DFT results

intermetallic Pd₉In₂Sn in P4/mmm, no. 123 | r2SCAN meta-GGA | ε_1 at 633 nm -13 | imaginary part of the dielectric constant at a wavelength of 633 nm 31
intermetallic Ti₂Nb₃Al₃ in Pmmm, no. 47 | r2SCAN meta-GGA | ε_1 at 633 nm -3.2 | imaginary part of the dielectric constant at a wavelength of 633 nm 21
intermetallic Mg₃Pt₂Ga in Ibam, no. 72 | r2SCAN meta-GGA | ε_1 at 633 nm -14 | imaginary part of the dielectric constant at a wavelength of 633 nm 16
La₃P₂S in P-3m1, no. 164 | r2SCAN+rVV10 | ε_1 at 633 nm 8.2 | imaginary part of the dielectric constant at a wavelength of 633 nm 2.7
intermetallic Sc₃ZrNi₄ in R-3m, no. 166 | r2SCAN meta-GGA | ε_1 at 633 nm 1.2 | imaginary part of the dielectric constant at a wavelength of 633 nm 8.3
barium magnesium zinc germanide (BaMgZn₂Ge₂) in P-3m1, no. 164 | r2SCAN meta-GGA | ε_1 at 633 nm 19 | imaginary part of the dielectric constant at a wavelength of 633 nm 19
Nb3Cr8Al in R3m | r2SCAN meta-GGA | ε_1 at 633 nm 6.2 | imaginary part of the dielectric constant at a wavelength of 633 nm 45
Ag6AuGe in Amm2 | r2SCAN meta-GGA | ε_1 at 633 nm -17 | imaginary part of the dielectric constant at a wavelength of 633 nm 14
intermetallic Zr₂NiIr in P2₁/m, no. 11 | r2SCAN meta-GGA | ε_1 at 633 nm -0.60 | imaginary part of the dielectric constant at a wavelength of 633 nm 23
NbPdSe5 in Cmcm | r2SCAN+rVV10 | ε_1 at 633 nm 2.5 | imaginary part of the dielectric constant at a wavelength of 633 nm 14
intermetallic BaIrGa₃ in Pm-3m, no. 221 | r2SCAN meta-GGA | ε_1 at 633 nm 12 | imaginary part of the dielectric constant at a wavelength of 633 nm 15
magnesium ruthenium tin germanide (Mg₂Ru₂SnGe) in P4mm, no. 99 | r2SCAN meta-GGA | ε_1 at 633 nm -0.77 | imaginary part of the dielectric constant at a wavelength of 633 nm 19
yttrium nickel germanide (Y₃NiGe₃) in C2/m, no. 12 | r2SCAN meta-GGA | ε_1 at 633 nm 5.0 | imaginary part of the dielectric constant at a wavelength of 633 nm 14
Ba₂AgGe₂Si in Fmmm, no. 69 | r2SCAN meta-GGA | ε_1 at 633 nm 8.2 | imaginary part of the dielectric constant at a wavelength of 633 nm 15
intermetallic BaMg₂InGa in I4mm, no. 107 | r2SCAN meta-GGA | ε_1 at 633 nm -5.9 | imaginary part of the dielectric constant at a wavelength of 633 nm 20
zinc aluminum antimonide (ZnAlSb₂) in I-42d, no. 122 | r2SCAN+rVV10 | ε_1 at 633 nm 1.4 | imaginary part of the dielectric constant at a wavelength of 633 nm 1.8
Co3PtTe8 in C2/m | r2SCAN+rVV10 | ε_1 at 633 nm 1.8 | imaginary part of the dielectric constant at a wavelength of 633 nm 21
intermetallic Zr₄RhPd in Cmmm, no. 65 | r2SCAN meta-GGA | ε_1 at 633 nm -6.4 | imaginary part of the dielectric constant at a wavelength of 633 nm 28
intermetallic TiIr₂ in Cmmm, no. 65 | r2SCAN meta-GGA | ε_1 at 633 nm 17 | imaginary part of the dielectric constant at a wavelength of 633 nm 35
intermetallic Zr₂Ga₂Al in C2/m, no. 12 | r2SCAN meta-GGA | ε_1 at 633 nm 3.1 | imaginary part of the dielectric constant at a wavelength of 633 nm 21
Ca3SnN in Pm-3m | r2SCAN meta-GGA | ε_1 at 633 nm 2.5 | imaginary part of the dielectric constant at a wavelength of 633 nm 1.3
intermetallic Ag₅Ga₇ in C2/m, no. 12 | r2SCAN meta-GGA | ε_1 at 633 nm -23 | imaginary part of the dielectric constant at a wavelength of 633 nm 24
Nb2BP in P63/mmc | r2SCAN meta-GGA | ε_1 at 633 nm 2.9 | imaginary part of the dielectric constant at a wavelength of 633 nm 16
BaCu4Zn9 in I4/mcm | r2SCAN meta-GGA | ε_1 at 633 nm -6.9 | imaginary part of the dielectric constant at a wavelength of 633 nm 21
scandium nickel selenide (Sc₂NiSe) in Cmcm, no. 63 | r2SCAN meta-GGA | ε_1 at 633 nm 3.5 | imaginary part of the dielectric constant at a wavelength of 633 nm 11
intermetallic Sr₂Rh₂Al₃ in C2/m, no. 12 | r2SCAN meta-GGA | ε_1 at 633 nm -1.9 | imaginary part of the dielectric constant at a wavelength of 633 nm 9.9
yttrium sulfide (Y₄S₃) in C2/m, no. 12 | r2SCAN meta-GGA | ε_1 at 633 nm -8.1 | imaginary part of the dielectric constant at a wavelength of 633 nm 14
SrPdGeSi2 in I4mm | r2SCAN meta-GGA | ε_1 at 633 nm 1.6 | imaginary part of the dielectric constant at a wavelength of 633 nm 12
intermetallic LaMg₃Cu₈ in R3m, no. 160 | r2SCAN meta-GGA | ε_1 at 633 nm -12 | imaginary part of the dielectric constant at a wavelength of 633 nm 13
intermetallic ScZrNiZn in F-43m, no. 216 | r2SCAN meta-GGA | ε_1 at 633 nm 3.5 | imaginary part of the dielectric constant at a wavelength of 633 nm 10
titanium tantalum boride (TiTaB) in Cmcm, no. 63 | r2SCAN meta-GGA | ε_1 at 633 nm 2.3 | imaginary part of the dielectric constant at a wavelength of 633 nm 13
YMgB14 in Imma | r2SCAN meta-GGA | ε_1 at 633 nm 5.9 | imaginary part of the dielectric constant at a wavelength of 633 nm 3.2